First-principles data

crystal	space group	theory	result
Y₂Rh₆BC	Fm3̄m	DFT (r2SCAN)	interband ε2 (3 eV) 15; interband ε2 (5 eV) 14
Th₃PaSe₄	I4/mmm	r2SCAN+rVV10	interband ε2 (0.5 eV) 97; interband ε2 (0.75 eV) 68; interband ε2 (1 eV) 46; interband ε2 (1.25 eV) 26; interband ε2 (1.5 eV) 17; interband ε2 (2 eV) 7.1
La₆AgSn	I4/mmm	DFT (r2SCAN)	interband ε2 (3 eV) 9.4; interband ε2 (5 eV) 3.8
Mg₃IrPd₂Ga₃	P6̄2m	DFT (r2SCAN)	interband ε2 (3 eV) 9.9; interband ε2 (5 eV) 6.8
CaY2ZrAs4	P2/m	DFT (r2SCAN)	interband ε2 (3 eV) 9.5; interband ε2 (5 eV) 8.0
La₂Al₃Sn	Pmm2	DFT (r2SCAN)	interband ε2 (0.5 eV) 4.4; interband ε2 (0.75 eV) 6.3; interband ε2 (1 eV) 15; interband ε2 (1.25 eV) 29; interband ε2 (1.5 eV) 37; interband ε2 (2 eV) 15
ZrIrP	P2₁/m	DFT (r2SCAN)	interband ε2 (3 eV) 18; interband ε2 (5 eV) 12
ScTi2Ru3	P4/mmm	DFT (r2SCAN)	interband ε2 (0.5 eV) 26; interband ε2 (0.75 eV) 15; interband ε2 (1 eV) 6.8; interband ε2 (1.25 eV) 7.4; interband ε2 (1.5 eV) 16; interband ε2 (2 eV) 35
CaGeAs	P4/nmm	DFT (r2SCAN)	interband ε2 (0.5 eV) 3.6; interband ε2 (0.75 eV) 2.9; interband ε2 (1 eV) 2.2; interband ε2 (1.25 eV) 2.4; interband ε2 (1.5 eV) 4.9; interband ε2 (2 eV) 11
Hf₃PtAl₃Si₂	P6̄2m	DFT (r2SCAN)	interband ε2 (0.5 eV) 49; interband ε2 (0.75 eV) 39; interband ε2 (1 eV) 33; interband ε2 (1.25 eV) 28; interband ε2 (1.5 eV) 23; interband ε2 (2 eV) 25
Ca3Ni3Ga	Cmcm	DFT (r2SCAN)	interband ε2 (0.5 eV) 81; interband ε2 (0.75 eV) 40; interband ε2 (1 eV) 25; interband ε2 (1.25 eV) 21; interband ε2 (1.5 eV) 19; interband ε2 (2 eV) 13
Ca₂Pd₄GeSi	P3̄m1	DFT (r2SCAN)	interband ε2 (0.5 eV) 40; interband ε2 (0.75 eV) 18; interband ε2 (1 eV) 9.0; interband ε2 (1.25 eV) 12; interband ε2 (1.5 eV) 7.8; interband ε2 (2 eV) 3.8